Calculated properties

We ran DFT-PBEsol on an In_Si center (site 1 of 2) in ordered Sn0.25Ge0.25Si0.5O2 [Cmm2] (1 in 4) (remark: doubtful) and found that its total magnetization of the cell is 0.241 μB and its highest spin moment of any atom is 0.033 μB.
When a neutral V_Mg center in ordered Mg0.5Zn0.5O [Pmn2_1] (under +0.8% of biaxial strain in the (001) plane ({0001} on the underlying hexagonal axes), 32-atom cell) is calculated with DFT-PBEsol, the total magnetization of the cell is 1.999 μB and the highest spin moment of any atom is 0.298 μB.
We ran LAK on a Bi_Ge center (site 2 of 2) in ZrGe3O8 [Immm] (1 in 6) (remark: doubtful) and found that its total magnetization of the cell is 0.250 μB and its highest spin moment of any atom is 0.047 μB.
When Pb substituting for Al in α-LiAlO2 [R-3m] (under -0.75% of biaxial strain in the (0001) plane ({111} on the underlying cubic axes), 1 in 7) is calculated with PBEsol+D3(BJ), the total magnetization of the cell is 0.986 μB and the highest spin moment of any atom is 0.243 μB.
When a Cd_In center in NaInF4 [R-3m] (1 in 4) is calculated with DFT-PBEsol, the total magnetization of the cell is 1 μB and the highest spin moment of any atom is 0.203 μB.
We ran rev-vdW-DF2 on Ag substituting for Cd in H2CdO2 [P-3m1] (under +1% of biaxial strain in the (0001) plane (on the ordered crystal's own axes), 1 in 6) and found that its total magnetization of the cell is 0.999 μB and its highest spin moment of any atom is 0.436 μB.
We ran DFT-PBE on a Mn_Zn center in ordered Mg0.5Cd0.25Zn0.25S [I-42m] (under +1.2% of biaxial strain in the (001) plane, 1 in 4) and found that its total magnetization of the cell is 5 μB and its highest spin moment of any atom is 4.238 μB.
We ran HSE06+D4 on a neutral In interstitial in InAlN2 [Cm] (36-atom cell) (remark: doubtful) and found that its total magnetization of the cell is 0.500 μB and its highest spin moment of any atom is 0.042 μB.
When a neutral V_Co center in B2 CoFe (32-atom cell) is calculated with PW91, the total magnetization of the cell is 69.44 μB and the highest spin moment of any atom is 2.733 μB.
When a F_O center (next to 2 W) in WO3 [Cmcm] (8.33% F) is calculated with DFT-PBE (remark: doubtful), the total magnetization of the cell is 0.207 μB and the highest spin moment of any atom is 0.052 μB.
When a Mn_B center in GaBNP [Pmn2_1] (1 in 8) is calculated with DFT (LDA), the total magnetization of the cell is 2 μB and the highest spin moment of any atom is 1.776 μB.
When a C_N center in willemite-II Si3N4 (6.25% C) is calculated with DFT-PBEsol, the total magnetization of the cell is 1 μB and the highest spin moment of any atom is 0.338 μB.
We ran DFT-PBE on a neutral Si vacancy (site 1 of 3) in Si3Ge3N8 [Pm] (28-atom cell) and found that its total magnetization of the cell is 4 μB and its highest spin moment of any atom is 1.036 μB.
We ran PBEsol+D3(BJ) on a H_O center in β-cristobalite SiO2 [I-42d] (1 in 16) and found that its total magnetization of the cell is 1 μB and its highest spin moment of any atom is 0.197 μB.
When a neutral H_i center in ordered AlAs0.75P0.25 [P-43m] (32-atom cell) is calculated with DFT-PBE (remark: doubtful: the moment doesn't fit the electron count, so bands are partly filled on this k-mesh), the total magnetization of the cell is 0.799 μB and the highest spin moment of any atom is 0.121 μB.
When an Al_Si center in ordered MgSn0.5Si0.5N2 [I-4] (1 in 4) is calculated with PBE+D3 (remark: doubtful), the total magnetization of the cell is 0.000 μB and the highest spin moment of any atom is 0.000 μB.